First-principles data

Q: What does transition-state theory on rev-vdW-DF2//r2SCAN+rVV10 give for the reaction Hf(NMe2)4 → HfC8H24N4(H)* (in which the surface's O-H bond parts, with what it took from the surface in brackets; Hf(NMe2)4 = tetrakis(dimethylamido)hafnium) at a full inhibitor layer of (dimethylamino)dimethyl(3,3,3-trifluoropropyl)silane (bound by SiMe2(C2H4CF3)(NMe2) + H* → SiC5H10F3* + C2H7N; 1.7 per nm²), less one molecule per cell, on non-crystalline HfO2 with 6.7 surface OH groups per square nanometer (A = 1.19 nm², P = 10 Pa) (remark: not checked against measurements; a product has no bond to the surface, and might desorb; one patch of a glass that a learned potential made; the product can fall back, so it assumes a further step that takes 1 s; with estimated vibrations)?
A: The base-10 logarithm of the per-site net rate in s⁻¹ at 150 °C, assuming no competing reactions is -10.3, the base-10 logarithm of the per-site net rate in s⁻¹ at 250 °C, assuming no competing reactions is -12.3 and the base-10 logarithm of the per-site net rate in s⁻¹ at 350 °C, assuming no competing reactions is -13.7.

Q: What does transition-state theory on r2SCAN+rVV10 give for the reaction LaCp3 → C15H14La* + H* (by C-H scission, on the surface's metal atoms; LaCp3 = tris(cyclopentadienyl)lanthanum) on clean TiN(100) (A = 1.16 nm², P = 10 Pa) (remark: this method missed its lab check on sticking probabilities; assumes that the H is carried off)?
A: The base-10 logarithm of the per-site net rate in s⁻¹ at 150 °C, assuming no competing reactions is 1.5, the base-10 logarithm of the per-site net rate in s⁻¹ at 250 °C, assuming no competing reactions is 1.3, the base-10 logarithm of the per-site net rate in s⁻¹ at 350 °C, assuming no competing reactions is 0.9 and the base-10 logarithm of the per-site net rate in s⁻¹ at 450 °C, assuming no competing reactions is 0.7.

Task: estimate the transition-state theory on optB88-vdW//r2SCAN+rVV10 result for the reaction Ru(EtCp)2 → C14H17Ru* + H* (by C-H scission; Ru(EtCp)2 = bis(ethylcyclopentadienyl)ruthenium) at a full inhibitor layer of benzoic acid (bound by PhCOOH → C7H5O2* + ½ H2; 1.9 per nm²) on clean ruthenium (0001) surface (A = 1.57 nm², P = 10 Pa) (remark: not checked against measurements; assumes that the H is carried off; the inhibitors move aside, over an unknown barrier; with estimated vibrations).
Answer: base-10 logarithm of the per-site net rate in s⁻¹ at 150 °C, assuming no competing reactions -7.0, base-10 logarithm of the per-site net rate in s⁻¹ at 250 °C, assuming no competing reactions -6.0 and base-10 logarithm of the per-site net rate in s⁻¹ at 350 °C, assuming no competing reactions -5.2

Q: What does transition-state theory on optB88-vdW//r2SCAN+rVV10 give for the reaction Mo(MeCp)(CO)2(NO) → Mo(MeCp)(CO)(NO)* + CO (Mo(MeCp)(CO)2(NO) = dicarbonyl(methylcyclopentadienyl)(nitrosyl)molybdenum) at a full inhibitor layer of acetic acid (bound by AcOH + OH* → C2H3O2* + H2O; 3.4 per nm²) on non-crystalline SiO2 with 4.1 surface OH groups per square nanometer (A = 1.45 nm², P = 10 Pa) (remark: not checked against measurements; an unconfirmed saddle; one patch of a glass that a learned potential made; the separated products may be too high; the slab has a lower form; with estimated vibrations)?
A: The base-10 logarithm of the per-site net rate in s⁻¹ at 150 °C, assuming no competing reactions is -14.3, the base-10 logarithm of the per-site net rate in s⁻¹ at 250 °C, assuming no competing reactions is -12.0 and the base-10 logarithm of the per-site net rate in s⁻¹ at 350 °C, assuming no competing reactions is -10.4.

Q: What does transition-state theory on optB88-vdW//r2SCAN+rVV10 give for the reaction Ru(PhEt)(Et-chd·H)* + H2 → Ru(Et-chd·H)(H2)* + PhEt (with the co-reactant's H-H bond parted) on OH-terminated amorphous TiO2 (4.1 groups/nm²) bearing O-Ru(PhEt)(Et-chd·H)* formed from Ru(PhEt)(Et-chd) and O-H* (A = 1.46 nm², P = 10 Pa) (remark: not checked against measurements; a lower path may exist; an approximate top, which may be no true saddle; one patch of a glass that a learned potential made; the precursor's own reaction is doubtful)?
A: The base-10 logarithm of the per-site net rate in s⁻¹ at 150 °C, assuming no competing reactions is -9.0, the base-10 logarithm of the per-site net rate in s⁻¹ at 250 °C, assuming no competing reactions is -6.5, the base-10 logarithm of the per-site net rate in s⁻¹ at 350 °C, assuming no competing reactions is -4.8 and the base-10 logarithm of the per-site net rate in s⁻¹ at 450 °C, assuming no competing reactions is -3.5.

Task: estimate the transition-state theory on rev-vdW-DF2//r2SCAN+rVV10 result for the reaction [C6H6N]* + HfCp2Cl2 → Cl* + [C6H6N]Hf(C5H5)2Cl* (HfCp2Cl2 = dichlorobis(cyclopentadienyl)hafnium) at a full inhibitor layer of aniline (bound by aniline → C6H6N* + ½ H2; 2.7 per nm²) on clean tungsten (110) surface (A = 1.48 nm², P = 10 Pa) (remark: not checked against measurements; an unconfirmed saddle; the product can fall back, so it assumes a further step that takes 1 s; with estimated vibrations).
Answer: base-10 logarithm of the per-site net rate in s⁻¹ at 150 °C, assuming no competing reactions -9.0, base-10 logarithm of the per-site net rate in s⁻¹ at 250 °C, assuming no competing reactions -8.0 and base-10 logarithm of the per-site net rate in s⁻¹ at 350 °C, assuming no competing reactions -8.9

Q: What does transition-state theory on optB88-vdW//r2SCAN+rVV10 give for the reaction AlHMe2 → AlMe2* + H* (AlHMe2 = hydridodimethylaluminium) at a full inhibitor layer of aniline (bound by aniline → C6H6N* + ½ H2; 5.4 per nm²), less one molecule per cell, on clean copper (111) surface (A = 1.48 nm², P = 10 Pa) (remark: not checked against measurements; assumes that the H is carried off; with estimated vibrations)?
A: The base-10 logarithm of the per-site net rate in s⁻¹ at 150 °C, assuming no competing reactions is 4.5, the base-10 logarithm of the per-site net rate in s⁻¹ at 250 °C, assuming no competing reactions is 4.5 and the base-10 logarithm of the per-site net rate in s⁻¹ at 350 °C, assuming no competing reactions is 4.4.